Simulation summary

* amorphous Al2O3 with 7.2×10¹⁴ OH/cm², reaction [C6H5O]* + MoO2Cl2 → Cl* + [C6H5O]MoO2Cl at a full inhibitor layer of phenol (bound by phenol + OH* → C6H5O* + H2O; 3.6 per nm²), 1.11 nm² cell, gas at 10 Pa: transition-state theory on rev-vdW-DF2//r²SCAN+rVV10 (remark: not checked against measurements; from a constrained structure, not a true saddle; one patch of a glass that a learned potential made; the products lie above the transition state; the slab has a lower form; with estimated vibrations) log₁₀ of the net reaction rate per surface site (s⁻¹) at 250 °C, side reactions ignored -4.1, log₁₀ of the net reaction rate per surface site (s⁻¹) at 400 °C, side reactions ignored -3.5, log₁₀ of the net reaction rate per surface site (s⁻¹) at 550 °C, side reactions ignored -3.0
* β-Si3N4(0001) with 6.0 OH and 6.0 NH per nm², reaction N-H* + Ru(dmpd)2 → N-Ru(dmpd)* + Hdmpd (Ru(dmpd)2 = bis(2,4-dimethylpentadienyl)ruthenium), 1.50 nm² cell, gas at 10 Pa: transition-state theory on ωB97M-V//r²SCAN+rVV10 (remark: r2SCAN+rVV10 missed its lab check on sticking probabilities; a higher saddle may lie on the way; the slab has a lower form; with estimated vibrations) log₁₀ of the net reaction rate per surface site (s⁻¹) at 150 °C, side reactions ignored -18.8, log₁₀ of the net reaction rate per surface site (s⁻¹) at 250 °C, side reactions ignored -15.4, log₁₀ of the net reaction rate per surface site (s⁻¹) at 350 °C, side reactions ignored -13.1, log₁₀ of the net reaction rate per surface site (s⁻¹) at 450 °C, side reactions ignored -11.4
* bare Ru(0001), reaction Ru(EtCp)2 → C14H17Ru* + H* (by C-H scission; Ru(EtCp)2 = bis(ethylcyclopentadienyl)ruthenium) at a full inhibitor layer of benzenethiol (bound by PhSH → C6H5* + S* + ½ H2; 1.9 per nm²), less one molecule per cell,, 1.57 nm² cell, gas at 10 Pa: transition-state theory on r²SCAN+rVV10 (remark: not checked against measurements; an unconfirmed saddle; assumes that the H is carried off; no path to this product was searched; the inhibitors move aside, over an unknown barrier; with estimated vibrations) log₁₀ of the net reaction rate per surface site (s⁻¹) at 150 °C, side reactions ignored -0.9, log₁₀ of the net reaction rate per surface site (s⁻¹) at 250 °C, side reactions ignored 1.7, log₁₀ of the net reaction rate per surface site (s⁻¹) at 350 °C, side reactions ignored 3.4
* amorphous HfO2 with 6.7×10¹⁴ OH/cm², reaction O-H* + MoCl5 → O-MoCl4* + HCl at a full inhibitor layer of ethanol (bound by EtOH + OH* → C2H5O* + H2O; 5.9 per nm²), 1.19 nm² cell, gas at 10 Pa: transition-state theory on rev-vdW-DF2//r²SCAN+rVV10 (remark: not checked against measurements; from a constrained structure, not a true saddle; one patch of a glass that a learned potential made; with estimated vibrations) log₁₀ of the net reaction rate per surface site (s⁻¹) at 250 °C, side reactions ignored -7.6, log₁₀ of the net reaction rate per surface site (s⁻¹) at 400 °C, side reactions ignored -6.4, log₁₀ of the net reaction rate per surface site (s⁻¹) at 550 °C, side reactions ignored -5.6
* amorphous SiO2 with 4.1×10¹⁴ OH/cm², reaction O-H* + HfCl4 → O-HfCl3* + HCl at a full inhibitor layer of butyl(dimethylamino)dimethylsilane (bound by SiMe2(nBu)(NMe2) + H* → SiC6H15* + C2H7N; 2.1 per nm²), 1.45 nm² cell, gas at 10 Pa: transition-state theory on rev-vdW-DF2//r²SCAN+rVV10 (remark: not checked against measurements; an unconfirmed saddle; one patch of a glass that a learned potential made; the separated products may be too high; the slab has a lower form; with estimated vibrations) log₁₀ of the net reaction rate per surface site (s⁻¹) at 150 °C, side reactions ignored -2.4, log₁₀ of the net reaction rate per surface site (s⁻¹) at 250 °C, side reactions ignored -2.0, log₁₀ of the net reaction rate per surface site (s⁻¹) at 350 °C, side reactions ignored -1.7
* clean W(110) surface, reaction [C4H10O3P]* + MoOCl4 → Cl* + [C4H10O3P]MoOCl3* at a full inhibitor layer of butylphosphonic acid (bound by BuPO3H2 → PC4H10O3* + ½ H2; 5.4 per nm²), less one molecule per cell,, 1.48 nm² cell, gas at 10 Pa: transition-state theory on optB88-vdW//r²SCAN+rVV10 (remark: not checked against measurements; each molecule is taken to wait as the bound ion; from a constrained structure, not a true saddle; the adsorbed precursor is ionized, so this holds only at about one per cell; the product can fall back, so it assumes a further step that takes 1 s; the reference layer relaxed to a lower form; with estimated vibrations) log₁₀ of the net reaction rate per surface site (s⁻¹) at 250 °C, side reactions ignored -8.0, log₁₀ of the net reaction rate per surface site (s⁻¹) at 400 °C, side reactions ignored -6.5, log₁₀ of the net reaction rate per surface site (s⁻¹) at 550 °C, side reactions ignored -5.6
* pristine (100) surface of TiN, reaction MoOF4 → MoF4* + O*, 1.16 nm² cell, gas at 10 Pa: transition-state theory on optB88-vdW//r²SCAN+rVV10 (remark: r2SCAN+rVV10 missed its lab check on sticking probabilities; the product can fall back, so it assumes a further step that takes 1 s; with estimated vibrations) log₁₀ of the net reaction rate per surface site (s⁻¹) at 150 °C, side reactions ignored -11.1, log₁₀ of the net reaction rate per surface site (s⁻¹) at 250 °C, side reactions ignored -8.7, log₁₀ of the net reaction rate per surface site (s⁻¹) at 350 °C, side reactions ignored -7.4, log₁₀ of the net reaction rate per surface site (s⁻¹) at 450 °C, side reactions ignored -6.4
* clean Mo(110) surface, reaction BuCN → C5H8N* + H* (by C-H scission; BuCN = pentanenitrile), 1.12 nm² cell, gas at 10 Pa: transition-state theory on rev-vdW-DF2//r²SCAN+rVV10 (remark: this method missed its lab check on sticking probabilities; assumes that the H is carried off) log₁₀ of the net reaction rate per surface site (s⁻¹) at 150 °C, side reactions ignored 4.3, log₁₀ of the net reaction rate per surface site (s⁻¹) at 250 °C, side reactions ignored 4.4, log₁₀ of the net reaction rate per surface site (s⁻¹) at 350 °C, side reactions ignored 4.4, log₁₀ of the net reaction rate per surface site (s⁻¹) at 450 °C, side reactions ignored 4.3